Calculated properties

cobalt palladium silicide CoPdSi (P4/nmm), Al on the Si site, substituted fraction x = 1/8; DFT (LDA); DOS within ~0.4 eV of E_F: 0.932 states/eV per atom; spin polarisation in the vicinity of the Fermi level: -27.82 %; net μ_spin per cell: 2.939 Bohr magnetons; largest local magnetic moment (spin contribution): 0.523 Bohr magnetons
PtNb2Te6 (C2/m), Mo substituting for Nb, 1 in 10; mBEEF; DOS within ~0.4 eV of E_F: 0.266 states/eV per atom
Pd-Au-Ag compound PdAuAg₄ (C2/m), neutral Ag vacancy (next to 7 Ag, 2 Au and 3 Pd), cell size N_atoms = 36; DFT (r2SCAN); DOS within ~0.4 eV of E_F: 0.263 states/eV per atom
ScFe5 (P6/mmm); DFT (r2SCAN); DOS within ~0.4 eV of E_F: 0.825 states/eV per atom; spin polarisation in the vicinity of the Fermi level: -54.68 %; largest local magnetic moment (spin contribution): 2.608 Bohr magnetons
As1 B2 Nb4 Sn1 (P6̄m2), vanadium on the Nb site (site 1 of 2), substituted fraction x = 1/16; DFT (LDA); DOS within ~0.4 eV of E_F: 0.373 states/eV per atom
rhodium gallium sulfide Rh₅GaS₈ (F222), Se on the S site (next to 1 Ga and 3 Rh), substituted fraction x = 1/16; rMS-RPBEl; DOS within ~0.4 eV of E_F: 0.342 states/eV per atom
Ni5GaSe8 (I-4m2), N substituting for Se (next to 1 Ga and 3 Ni), 1 in 16; optB88-vdW; DOS within ~0.4 eV of E_F: 0.606 states/eV per atom
Th3Pt4 (R-3), neutral Pt vacancy (site 2 of 3), 28-atom cell; r²SCAN+D3(BJ); DOS within ~0.4 eV of E_F: 0.626 states/eV per atom
W-Pt-Cu compound WPt₁₂Cu₃ (P4/mmm); TM; DOS within ~0.4 eV of E_F: 0.829 states/eV per atom
Ru-Sn compound RuSn₂ (I4/mcm), Be on the Sn site, substituted fraction x = 1/16; HSE12s; DOS within ~0.4 eV of E_F: 0.455 states/eV per atom
hafnium titanium vanadium selenide Hf₂TiV₂Se₁₀ (P3̄m1), neutral Ti antisite on the Hf site, cell size N_atoms = 45; r²SCAN+D3(BJ); DOS within ~0.4 eV of E_F: 0.400 states/eV per atom; spin polarisation in the vicinity of the Fermi level: 58.27 %; net μ_spin per cell: 6.648 Bohr magnetons; largest local magnetic moment (spin contribution): 1.517 Bohr magnetons
barium copper tin antimonide Ba₂Cu₄SnSb₃ (P4̄m2), neutral interstitial B, cell size N_atoms = 30; SCAN+rVV10; DOS within ~0.4 eV of E_F: 0.336 states/eV per atom
Zr-Pd compound Zr₃Pd₄ (R3̄), Ni on the Pd site (site 2 of 3), substituted fraction x = 1/16; HISS; DOS within ~0.4 eV of E_F: 0.485 states/eV per atom
uranium rhenium silicide U₄Re₇Si₆ (Im3̄m), Ga on the Si site, substituted fraction x = 1/12; r²SCAN+SOC; DOS within ~0.4 eV of E_F: 0.827 states/eV per atom
V-Ru compound V₇Ru (Im3̄m), neutral vanadium vacancy (next to 8 V), cell size N_atoms = 32; r²SCAN+SOC; DOS within ~0.4 eV of E_F: 1.184 states/eV per atom
scandium vanadium boride ScV₂B₆ (P6/mmm); OFR2; DOS within ~0.4 eV of E_F: 0.326 states/eV per atom